| compound | space group | case | method | remark | result |
|---|---|---|---|---|---|
| gas-phase dissociation ReO2(OMe) → ReO2 + OCH3 | - | - | CCSD(T)//ωB97X-D3(BJ) | not checked against measurements; some of this molecule's thresholds have a large triples correction | bond dissociation energy at 0 K 4.89 eV |
| splitting of a free CoCl(CO)3 molecule into neutral Co(CO)3 and Cl fragments | - | - | ωB97M-V//ωB97X-D3(BJ) | not checked against measurements; a ground state's spin is unsure | bond dissociation energy at 0 K 3.63 eV |
| wurtzite GaN with Be on 8.33% of the cation sites and O on 8.33% of the anion sites | - | relaxed lattice parameters and positions (zero stress), one Ga44Be4N44O4 SQS, no configurational averaging | DFT (LDA) | not checked against measurements | longitudinal sound speed along c at open circuit 8.16 km/s |
| LuAuSi | P-6m2 | at the r2SCAN equilibrium geometry | HSE06 + Boltzmann transport with a constant mean free path | the same calculation in r2SCAN missed its lab check; the mean Hall coefficient's sign depends on the scattering that is assumed | ordinary weak-field Hall coefficient at 295 K (negative if electron-like) (field along a) -28.1 ×10⁻¹⁰ m³/C; ordinary weak-field Hall coefficient at 295 K (negative if electron-like) (field along c) 27.5 ×10⁻¹⁰ m³/C; ordinary weak-field Hall coefficient at 295 K (negative if electron-like) (averaged over directions) -9.58 ×10⁻¹⁰ m³/C |
| gas-phase ion-pair formation e⁻ + Ta(NtBu)(OH) → Ta(NtBu)⁺ + OH⁻ + e⁻ | - | - | ωB97M-V//ωB97X-D3(BJ) | not checked against measurements; spin-contaminated; a ground state's spin is unsure | thermochemical threshold energy at 0 K 10.30 eV |
| Pt(111) with 5.6 Cl per nm² on its terrace | - | etch step *PtCl + *Cl → PtCl2(g) (the Pt is an adatom, and takes Cl from the terrace), 1.07 nm² cell | RPBE//r2SCAN+rVV10 | not checked against measurements; its electronic state is in doubt; the open-shell product is less sure; the saddle may be that of another motion | overall barrier (largest rise from any state to a later one, desorption included) 1.62 eV |
| Ti(CH3)Cl3* + AlCl3* ⟶ Ti(CH3)Cl2* + AlCl4* step at the Al-terminated γ-TiAl (110) slab | - | - | RPBE//rev-vdW-DF2 | further bonds break past the saddle | activation barrier from the separately adsorbed reactants 0.90 eV |
| amorphous InGaZnO4 | - | O atom (bonded to 1 In and 3 Zn; 2.74 Å from the defect) at interstitial H (charge -1; as a hydroxyl; nearest metals Zn at 2.4 Å, Zn at 2.4 Å, Zn at 2.5 Å, In at 2.7 Å and Ga at 2.8 Å) | LAK on r2SCAN geometries | such values missed their lab check; a learned potential made the glass; metals trap two of the electrons, and in HSE06 such forms are almost never as stable as charge +1; includes a lasting rearrangement of the glass | quadrupole coupling C_Q of ¹⁷O 2.17 MHz |
| the gas-phase reaction ZrCp2Br2 → ZrCp2Br + Br | - | - | a collision-limit estimate on CCSD(T)//PBE0-D3(BJ) | not checked against measurements | log10 of an upper bound on the high-pressure rate constant in s⁻¹ (200 °C) -22.8; log10 of an upper bound on the high-pressure rate constant in s⁻¹ (300 °C) -15.8; log10 of an upper bound on the high-pressure rate constant in s⁻¹ (400 °C) -11.0 |
| antipolar Pbca phase of ZrO2 with 3.12% of the cations replaced by Al, another 3.12% by Gd and 1.56% of the O atoms removed for charge compensation | - | relaxed lattice parameters and positions (zero stress), one Zr30AlGdO63 SQS, no configurational averaging | r2SCAN+rVV10 | - | effective coordination number of O 3.4; mean bond length of O 2.136 Å |
| amorphous In2O3 | - | O atom (bonded to 3 In; to 4 In without the defect; 2.83 Å from the defect) at interstitial H (charge +1; as a hydroxyl; nearest metals In at 2.5 Å, In at 2.6 Å, In at 2.7 Å, In at 2.7 Å and In at 2.7 Å) | HSE06 on r2SCAN geometries | such values missed their lab check; a learned potential made the glass | quadrupole coupling C_Q of ¹⁷O 2.71 MHz |
| amorphous 3:1:2 indium-gallium-zinc oxide | - | In atom (neighbours O at 2.13, 2.13, 2.20, 2.24, 2.25 and 2.26 Å; nearest metal Zn at 2.92 Å; 3.12 Å from the defect) at interstitial H (charge 0; as H on metal; nearest metals In at 2.4 Å, Zn at 2.7 Å, Zn at 2.8 Å, Zn at 3.0 Å and In at 3.1 Å) | HSE06 on r2SCAN geometries | a learned potential made the glass; the structure isn't a minimum in HSE06; this form is never the stable one in HSE06 | net s spin on the atom (in its PAW sphere) -0.001 electrons; net p spin on the atom (in its PAW sphere) -0.001 electrons; net d spin on the atom (in its PAW sphere) 0.000 electrons |
| bare W(110) surface | - | MoCl5 adsorbed on a full inhibitor layer of butanoic acid (bound by nPrCOOH → C4H7O* + O* + ½ H2; 4.0 per nm²), less one molecule per cell,, 1.48 nm² surface unit cell | optB88-vdW//r2SCAN+rVV10 | not checked against measurements | molecular adsorption energy (negative if bound) -2.84 eV |
| Ga in place of one Si atom in the top plane of the Si-terminated MnP-type RhSi(011) surface | - | lattice constants ordered b < a < c | rev-vdW-DF2 | - | height of Ga above the clean surface's top atoms 0.22 Å; displacement of Ga from the lattice site 0.22 Å; distance from Ga to the nearest Rh 2.48 Å; distance from Ga to the nearest Si 2.62 Å; Bader charge of Ga 0.44 e; largest displacement of a host atom 0.10 Å |
| otherwise H-covered 4H-SiC(000-1) | - | reaction C2H2(g) → C2H2* (addition to dangling bonds; one C atom bonds to each site) at two neighbouring top atoms (bare C and bare C), 0.98 nm² cell | transition-state theory on RPBE//r2SCAN+rVV10 | r2SCAN+rVV10 missed its lab check on barriers; a spin crossing wasn't calculated; its electronic state is in doubt | log10 of the rate of crossing the barrier in s⁻¹ (from the gas at 1 Torr, per free site, 1100 °C) 2.2; log10 of the rate of crossing the barrier in s⁻¹ (from the gas at 1 Torr, per free site, 1350 °C) 2.5; log10 of the rate of crossing the barrier in s⁻¹ (from the gas at 1 Torr, per free site, 1600 °C) 2.8 |
| amorphous In-Zn oxide (In:Zn = 1:1) | - | O atom (neighbours Zn at 1.99 Å (which has 4 O), Zn at 2.01 Å (4 O), Zn at 2.02 Å (3 O), In at 2.16 Å (6 O); 2.89 Å from the defect) at an O vacancy (charge +1; the missing O was bonded to 1 In and 2 Zn; nearest metals Zn at 1.7 Å, Zn at 1.9 Å, In at 2.4 Å, In at 3.4 Å and Zn at 3.6 Å) | LAK on r2SCAN geometries | not checked against measurements; a learned potential made the glass; it may ionize in a larger cell; this form is never the stable one in HSE06 | isotropic ¹⁷O hyperfine coupling -31.5 MHz; principal ¹⁷O hyperfine value (smallest in size) -25.1 MHz; principal ¹⁷O hyperfine value (middle in size) -25.3 MHz; principal ¹⁷O hyperfine value (largest in size) -44.1 MHz |